With GGA-PBEsol, we obtain for the band of the rock of CH3 bonded to Si (the highest in wavenumber of 3 such; 3 modes per cell) at the reacting site after the step SiMe3(NMe2) → SiMe3* + NMe2* on clean Ag(111) surface (cell covering 1.2 square nanometres) (remark: such values missed their lab check in r2SCAN+rVV10; the product may have lower forms) an intensity-weighted mean harmonic frequency of 792 cm-1.

Calculations on a Ga atom (bonded to 5 O; 3.40 Å from the defect) at an O vacancy holding one H (charge +1; as H on metal; the missing O was bonded to 4 Zn; nearest metals Zn at 1.7 Å, Zn at 2.0 Å, Zn at 2.2 Å, Zn at 2.7 Å and Zn at 3.2 Å) in amorphous Ga-Zn oxide (Ga:Zn = 1:2) with r²SCAN (remark: such values missed their lab check; a learned potential made the glass) yield a nuclear quadrupole coupling constant C_Q of ⁷¹Ga of 22.9 MHz and a quadrupolar asymmetry parameter η_Q of 0.63.

Calculations on diffusion of interstitial Br in RhSi (No. 62) (at the rate-limiting saddle point for three-dimensional migration, Br adjacent to 3 Rh and 3 Si, host Si shifted off the lattice sites, while at equilibrium Br replaces one Si and pushes it out) with r²SCAN yield a nearest Br–Rh separation of 2.25 Å, a nearest Br–Si separation of 2.38 Å, a distance from Br to the nearest occupied ideal Rh lattice site of 1.59 Å, an off-centre distance of Br from the nearest Si vacancy site of 2.1 Å and a bromine hopping distance of 3.07 Å.

With HSE, we obtain for a Ga vacancy near the interface of SiO2 on the polar faces of Al0.25Ga0.75N (5.8 Å into the Al0.25Ga0.75N from interface 1, the metal face, (0001), of Al0.25Ga0.75N against SiO2, site bonded to 4 N) (remark: one site in one model; a broken-symmetry spin state) a total spin magnetic moment (q = 0) of 1 μB, a R_min(N-N) across the vacancy (charge 0) of 3.60 Å and a highest Hirshfeld atomic spin density, on N, q = 0 of 0.76 μB.

With r2SCAN+rVV10, we obtain for the etch step *AlF + *O + HF(g) + HF(g) → *AlF-F + *O-H + HF(g) (HF splitting its H-F bond over AlF and O, with a second HF as the proton's relay) on a-Al2O3 with F at an areal density of 7.2 × 10¹⁴ cm⁻² (at a site with one Al whose initial F bond is 1.78 Å and whose O bonds are 1.80, 1.88, 1.88 and 1.88 Å, lateral cell area 1.11 nm²) (remark: not checked against measurements; a better way to the gas may need less; one patch of a glass that a learned potential made; one site of one small amorphous model; the surface is metastable, as it has a lower form) an E_des of the gaseous product of 0.92 eV.

With rev-vdW-DF2, we obtain for the SiH2CH3 adsorbate on a tetragonal WSi2(112) slab with Si termination and a pre-existing F adlayer of 16.9 atoms nm⁻² (1.24 nm² of surface per periodic cell) (remark: the surface itself rearranges; the layer rearranges into a lower form than its reference; the layer has a lower arrangement that the search missed; may include a further rebuilding of the surface) a Bader charge on the adsorbate (net) of 0.39 e, an adsorption-induced work function change of -0.47 eV and a maximum harmonic vibrational wavenumber of the adsorbate of 3065 cm-1.

Calculations on an O atom (neighbours Ga at 1.90 Å (which has 4 O), Ga at 1.93 Å (4 O), Ga at 1.94 Å (5 O)) in amorphous In-Ga-Zn oxide (In:Ga:Zn = 1:4:1) (defect-free, quenched sample 7, 1 eV broadening, energy scale calibrated to ZnO's measured peak) with r2SCAN with half a core hole (remark: such values missed their lab check; a learned potential made the glass) yield an O K-edge absorption onset at a cross section of 0.25 Mb of 532.84 eV, a centre of gravity of the oxygen K-edge X-ray absorption spectrum over 528–548 eV of 539.16 eV, an oxygen K-edge absorption peak energy (1st of 2 peaks) of 537.2 eV and an O K-edge NEXAFS peak energy (2nd peak out of 2) of 540.5 eV.

With PBEsol on HSE06 geometries, we obtain for a substitutional Rh impurity at the Zr site in monoclinic ZrO2 (charge -2, spin 1/2, about C1 symmetry, nucleus: Rh with 5 O at 2.02 to 2.19 Å, part of the defect and with the most spin) (remark: this charge is never the stable one) an integrated spin magnetization in the atom's Voronoi volume of 0.743 electrons.

With rev-vdW-DF2, we obtain for an ordered monolayer of the carboxylic acid C9H18O2 (R-COOH → RCOO* + ½ H2, R = octyl) on bare CoSi2(111), ending in a Si-Co-Si trilayer (remark: this kind of calculation missed its lab check; at one density or more, includes a rearrangement of the surface) a packing density with the lowest energy per molecule among 3.28, 4.1 and 5.47 of 4.10 molecules/nm².

Calculations on the band of the rock of CH2 bonded to C and Ru (mixed with the rock of CH3 bonded to C; C-C stretch of CH3 bonded to C; the higher in wavenumber of 2 such; one mode per cell) at the reacting site after the step Ru(dmbd)(CO)3 → Ru(dmbd)(CO)2* + CO* (dmbd = 2,3-dimethylbutadiene) on clean Mo(110) surface (cell covering 1.1 square nanometres) with rev-vdW-DF2 (remark: such values missed their lab check in r2SCAN+rVV10; the product may have lower forms) yield a ν̃_harm of 1169 cm-1.

With r2SCAN ΔSCF, we obtain for the Ca–Be complex (Ca(Ga)–Be(Ga)) in beta-Ga2O3 (charge 0, on the Ga site with 4 O at 1.84 to 1.87 Å and the Ga site with 6 O at 1.94 to 2.08 Å, atom: Ca with 6 O at 2.15 to 2.43 Å, part of the defect) (remark: such values missed their lab check, which had only other elements) a Ca 2p core-level shift with respect to Ca_Ga in the -1 charge state of 1.07 eV, an initial-state component of the Ca 2p XPS chemical shift, referenced to calcium substituting for gallium in the -1 charge state of 1.12 eV and a core-hole screening contribution to the Ca 2p binding-energy shift with respect to substitutional Ca_Ga with charge -1 of -0.05 eV.

With BEEF-vdW on rev-vdW-DF2 geometries, we obtain for an ordered monolayer of the phosphonic acid C12H27O3P (R-PO(OH)2 → RPO3H* + H*, R = dodecyl, H* on a surface anion) on bare AlN(10-10) (remark: not checked against measurements; a small difference, which magnifies errors; at one density or more, protons moved, so the layer isn't quite the equation's product) a differential reaction energy per molecule from 2.59 to 3.24 molecules/nm² (negative = favorable) of -7.3 eV.

Calculations on an H that isn't a hydroxyl's at an O vacancy holding one H (charge 0; with one electron trapped on metals) in low-density a-InGaZnO4 model with ρ = 5.53 g·cm⁻³ with HSE06 on r2SCAN geometries (remark: not checked against measurements; a learned potential made the glass; such forms are almost never the stable ones; most sites may ionize in a larger cell; some sites aren't minima in HSE06) yield a ¹H isotropic hfc, mean over 6 sites where it bonds to 1 In and 1 Zn of 92 MHz and a mean isotropic hyperfine coupling constant of ¹H over the 3 sites bonded to 2 Zn of 115 MHz.

With LDA, we obtain for Ti substituted on the Al site at the Al3Sc (L1₂) Σ11 (113)[1-10] symmetric tilt boundary (with 0.9 solute atoms per square nanometre) (remark: the functionals differ on the solute's moment) a m_Ti, magnetic moment of the Ti solute of 0.00 μB.

With LC-ωPBE-D3(BJ)/SMD//B3LYP-D4, we obtain for the HF2⁻/NH4⁺-driven aqueous cleavage of the Si-N bond in the SiO_xN_y model cluster Si(OSiH3)3-NHSiH3 (associative mechanism, 3 additional explicit waters, preformed etchant complex at 1 mol/L) (remark: this method missed its lab check) a G(reactant complex) − G(separated reactants) at 25 °C of 29.8 kJ/mol, a relative Gibbs energy of TS1 (Si-F bond forming and H transfer, 25 °C, separated reactants taken as zero) of 53.4 kJ/mol, a free energy of intermediate 1 (adduct) at 25 °C with respect to the separated reactants of 33.8 kJ/mol, a Gibbs energy ΔG of transition state 2 (transfer of hydrogen) relative to the infinitely separated reactants at 25 °C of 49.2 kJ/mol, a Gibbs energy ΔG of the 2nd intermediate (addition complex) relative to the infinitely separated reactants at 25 °C of 7.0 kJ/mol and a free energy at 25 °C of the third activated complex (cleavage of the Si-N bond) with the separated reactants taken as zero of 27.0 kJ/mol.

Calculations on the insertion reaction Pt(CH3)2(CO)2 + SiCl2 → Pt(SiCl2CH3)(CH3)(CO)2 in the gas phase with ωB97M-V//ωB97X-D3(BJ) yield an Eckart transmission coefficient for the highest-energy transition state at 100 °C of 1, an Eckart transmission coefficient for the highest-energy transition state at 200 °C of 1, an Eckart transmission coefficient for the highest-energy transition state at 300 °C of 1 and an Eckart transmission coefficient for the highest-energy transition state at 400 °C of 1.

With PBEsol on rescaled r2SCAN geometries (VASP), we obtain for interstitial B at the coherent twin boundary on (111) in Al (No. 225) (vs. its ground-state site in the bulk crystal) (remark: not checked against measurements) a site energy ΔE for 6-fold Al coordination, 1.2 Å from the central plane of the planar defect of -0.235 eV.

With r2SCAN+rVV10//rev-vdW-DF2, we obtain for the reaction Rh(CH2CHCH2)(CO)2* → Rh(CH2CHCH2)(CO)* + CO* on Rh(111) precovered with 7.9 O per nm² (1.01 nm² cell) (remark: the same calculation in rev-vdW-DF2 missed its lab check on clean surfaces' barriers; the layer rearranges into a higher form than its reference, and a lower one may exist; the saddle has no imaginary mode on a rigid slab; the search may have missed a lower arrangement of the layer; the slab's lower magnetic state isn't used) a forward activation barrier from the adsorbed reactant of 0.52 eV.

Calculations on a substitutional K impurity at the Hf site in HfZrO4 (No. 2) (chemically ordered alloy) with HSE yield a shortest K–O bond length, q = +1 of 2.33 Å, a displacement of K from the lattice site in charge state +1 of 0.76 Å, a shortest K–O bond length, q = -1 of 2.31 Å, a displacement of K from the lattice site in charge state -1 of 0.20 Å, a shortest K–O bond length, q = -3 of 2.31 Å and a displacement of K from the lattice site in charge state -3 of 0.12 Å.

With rev-vdW-DF2, we obtain for an ordered monolayer of the phosphonic acid C10H6F17O3P (R-PO(OH)2 → RPO3H* + ½ H2, R = 1H,1H,2H,2H-perfluorodecyl) on bare WC(0001), ending in W (2.73 × 10¹⁴ molecules/cm², 1 per cell) a number of tail bonds in the gauche conformation of 0 per cell, an avg. no. of bonds to substrate of 3 per molecule and a mean O_ads–W_surf bond length of 2.27 Å.

Calculations on the L10 TiAl(101) / 2.9 O atoms per nm² / L10 TiAl(101) junction (stack given from the bottom upwards, close-packed rows parallel, two leads in alignment) with RPBE (remark: the same calculation in r2SCAN missed its lab check; an idealized interface) yield a work of separation for the easiest cleavage plane of 2.46 J m-2.

With rev-vdW-DF2, we obtain for Me-amd adsorbed on Si-terminated NiSi2(111) precovered with 15.6 Si per nm² (1.15 nm² cell, Me-amd: N,N'-dimethylacetamidinate) (remark: the surface itself rearranges; the layer rearranges into a lower form than its reference) a shortest interfacial N–Si bond, adsorbate N to surface Si of 1.82 Å, a max. C-N bond length (adsorbate) of 1.47 Å and an intramolecular C–C bond length of the adsorbed species of 1.50 Å.

Calculations on the etch step (*Ge)2(*SiH)Ge• + CF4(g) → (*Ge)2(*SiH)GeF + CF3(g) (the dangling bond taking F from CF4) on Si0.5Ge0.5(100)-2×1 with one H saturating the dangling bond of each dimer atom (computational cell spanning 1.22 nm² in the surface plane) with r2SCAN+rVV10 (remark: not checked against measurements; one random arrangement of the alloy) yield an energy change on adsorption of the intact reactant (negative if bound) of -0.19 eV, a ΔE (separated reactants → separated products) of 0.66 eV, an E(adsorbed products) − E(separated reactants) of 0.42 eV and an E_des of the gaseous product of 0.24 eV.

Calculations on the gas-phase conversion of Al(CH3O)F2 to Al(CH3O)2F via protonolysis by CH3OH with release of HF with CCSD(T)//ωB97X-D3(BJ) yield a ΔH of reaction at 298 K of 45.4 kJ/mol.